DFT results

- amorphous InGaZnO₄ quenched at 3 K/ps, O atom (bonded to 2 In and 2 Ga; 3.35 Å from the defect) at an O vacancy holding one H (charge +1; as H on metal; the missing O was bonded to 1 In, 1 Ga and 1 Zn; nearest metals Ga at 1.9 Å, Zn at 1.9 Å, In at 2.2 Å, Ga at 3.5 Å and Ga at 3.5 Å): r²SCAN (remark: not checked against measurements; a learned potential made the glass; without the cell's charged background, about 0.2 eV higher per unit of positive charge; with the core hole its sign may differ) O 1s binding energy shift without final-state effects, relative to the O average in the defect-free film 0.86 eV, initial-state oxygen 1s core-electron binding energy minus that of the same atom without the defect 0.14 eV
- amorphous Ga-Zn oxide (Ga:Zn = 1:1), O atom (bonded to 1 Ga and 2 Zn; 2.97 Å from the defect) at interstitial H (charge -1; as H on metal; nearest metals Zn at 1.6 Å, Zn at 1.7 Å, Ga at 3.2 Å, Ga at 3.2 Å and Ga at 3.5 Å): r²SCAN (remark: not checked against measurements; a learned potential made the glass; usually not the lowest form at this charge; includes a lasting rearrangement of the glass; without the cell's charged background, about 0.2 eV higher per unit of positive charge; with the core hole its sign may differ) O 1s binding energy shift without final-state effects, relative to the O average in the defect-free film -0.26 eV, initial-state oxygen 1s core-electron binding energy minus that of the same atom without the defect 0.06 eV
- amorphous oxide of In and Zn in the atomic ratio 1:2, O atom (neighbours Zn at 1.91 Å (which has 4 O), In at 2.09 Å (6 O), In at 2.10 Å (6 O)), pristine structure from quench run 5: r²SCAN (remark: not checked against measurements; a learned potential made the glass) O 1s binding energy shift without final-state effects, relative to the O average in the defect-free film -0.42 eV
- In-Ga-Zn oxide (amorphous, 5:1:6 metal atomic ratio), O atom (bonded to 2 In and 1 Ga; 3.90 Å from the defect) at interstitial H (charge -1; as H on metal; nearest metals In at 1.8 Å, Ga at 2.2 Å, Zn at 2.6 Å, Zn at 2.7 Å and Ga at 2.9 Å): r²SCAN (remark: not checked against measurements; a learned potential made the glass; usually not the lowest form at this charge; without the cell's charged background, about 0.2 eV higher per unit of positive charge; with the core hole its sign may differ) O 1s binding energy shift without final-state effects, relative to the O average in the defect-free film 0.22 eV, initial-state oxygen 1s core-electron binding energy minus that of the same atom without the defect -0.07 eV
- amorphous oxide of In and Ga in the atomic ratio 1:5, O atom (neighbours Ga at 1.80 Å (which has 4 O), Ga at 1.80 Å (4 O); 2.68 Å from the defect) at an O vacancy with one H 3.2 Å away (charge -1; as H on metal; the missing O was bonded to 3 Ga; the metals nearest to the vacant site are Ga at 1.6 Å, In at 1.8 Å, Ga at 2.1 Å, Ga at 3.1 Å and Ga at 3.4 Å): r²SCAN (remark: not checked against measurements; a learned potential made the glass; metals trap two of the electrons, and in HSE06 such forms are almost never as stable as charge +1; without the cell's charged background, about 0.2 eV higher per unit of positive charge; with the core hole its sign may differ) O 1s binding energy shift without final-state effects, relative to the O average in the defect-free film -0.86 eV, initial-state oxygen 1s core-electron binding energy minus that of the same atom without the defect -1.37 eV
- In-Ga-Zn oxide (amorphous, 1:2:1 metal atomic ratio), O atom (bonded to 2 Ga and 1 Zn; 3.34 Å from the defect) at interstitial H (charge +1; as a hydroxyl; nearest metals Ga at 2.5 Å, Ga at 2.5 Å, Zn at 2.9 Å, In at 3.0 Å and In at 3.9 Å): r²SCAN (remark: not checked against measurements; a learned potential made the glass; without the cell's charged background, about 0.2 eV higher per unit of positive charge; with the core hole its sign may differ) O 1s binding energy shift without final-state effects, relative to the O average in the defect-free film -0.19 eV, initial-state oxygen 1s core-electron binding energy minus that of the same atom without the defect -0.02 eV
- amorphous oxide of In and Zn in the atomic ratio 1:3, O atom (bonded to 2 In and 2 Zn; 3.06 Å from the defect) at interstitial H (charge -1; as H on metal; nearest metals Zn at 1.6 Å, Zn at 1.7 Å, Zn at 2.7 Å, In at 2.9 Å and Zn at 3.2 Å): r²SCAN (remark: not checked against measurements; a learned potential made the glass; usually not the lowest form at this charge; includes a lasting rearrangement of the glass; without the cell's charged background, about 0.2 eV higher per unit of positive charge; with the core hole its sign may differ) O 1s binding energy shift without final-state effects, relative to the O average in the defect-free film 0.42 eV, initial-state oxygen 1s core-electron binding energy minus that of the same atom without the defect -0.10 eV
- amorphous oxide of In and Zn in the atomic ratio 1:1, O atom (bonded to 2 In and 2 Zn; 2.96 Å from the defect) at an O vacancy with one H 2.0 Å away (charge -1; as H on metal; the missing O was bonded to 3 In and 1 Zn; the metals nearest to the vacant site are Zn at 1.5 Å, In at 2.0 Å, In at 2.3 Å, In at 2.8 Å and In at 3.0 Å): r²SCAN (remark: not checked against measurements; a learned potential made the glass; it may ionize in a larger cell; metals trap two of the electrons, and in HSE06 such forms are almost never as stable as charge +1; without the cell's charged background, about 0.2 eV higher per unit of positive charge; with the core hole its sign may differ) O 1s binding energy shift without final-state effects, relative to the O average in the defect-free film -0.19 eV, initial-state oxygen 1s core-electron binding energy minus that of the same atom without the defect -0.06 eV
- amorphous Ga-Zn oxide (Ga:Zn = 5:1), O atom (bonded to 3 Ga; 3.56 Å from the defect) at an O vacancy (charge +2; the missing O was bonded to 3 Ga; nearest metals Ga at 1.8 Å, Ga at 1.9 Å, Ga at 2.6 Å, Ga at 3.2 Å and Ga at 3.3 Å): r²SCAN (remark: not checked against measurements; a learned potential made the glass; includes a lasting rearrangement of the glass; without the cell's charged background, about 0.2 eV higher per unit of positive charge; with the core hole its sign may differ) O 1s binding energy shift without final-state effects, relative to the O average in the defect-free film 0.46 eV, initial-state oxygen 1s core-electron binding energy minus that of the same atom without the defect 0.71 eV
- amorphous In-Ga-Zn oxide (In:Ga:Zn = 1:4:1), O atom (bonded to 3 Ga; 3.68 Å from the defect) at an O vacancy holding two H (charge 0; as two H on metals; the missing O was bonded to 1 In, 1 Ga and 2 Zn; nearest metals Zn at 1.9 Å, Zn at 2.0 Å, In at 2.2 Å, Ga at 2.3 Å and Ga at 3.6 Å): r²SCAN (remark: not checked against measurements; a learned potential made the glass; includes a lasting rearrangement of the glass; with the core hole its sign may differ) O 1s binding energy shift without final-state effects, relative to the O average in the defect-free film -0.19 eV, initial-state oxygen 1s core-electron binding energy minus that of the same atom without the defect -0.47 eV
- amorphous In-Ga-Zn oxide (In:Ga:Zn = 2:1:3), O atom (bonded to 2 In and 1 Zn; 3.51 Å from the defect) at an O vacancy (charge 0; the missing O was bonded to 3 In; nearest metals In at 1.9 Å, In at 2.0 Å, In at 2.6 Å, Ga at 2.7 Å and Ga at 3.2 Å): r²SCAN (remark: not checked against measurements; a learned potential made the glass; with the core hole its sign may differ) O 1s binding energy shift without final-state effects, relative to the O average in the defect-free film -0.20 eV, initial-state oxygen 1s core-electron binding energy minus that of the same atom without the defect 0.14 eV
- amorphous oxide of In and Zn in the atomic ratio 2:1, O atom (bonded to 4 In; 2.75 Å from the defect) at an O vacancy holding one H (charge -1; as H on metal; the missing O was bonded to 4 In; nearest metals In at 1.7 Å, In at 2.4 Å, In at 2.5 Å, In at 2.5 Å and Zn at 2.8 Å): r²SCAN (remark: not checked against measurements; a learned potential made the glass; it may ionize in a larger cell; metals trap two of the electrons, and in HSE06 such forms are almost never as stable as charge +1; includes a lasting rearrangement of the glass; without the cell's charged background, about 0.2 eV higher per unit of positive charge; with the core hole its sign may differ) O 1s binding energy shift without final-state effects, relative to the O average in the defect-free film 0.36 eV, initial-state oxygen 1s core-electron binding energy minus that of the same atom without the defect 0.25 eV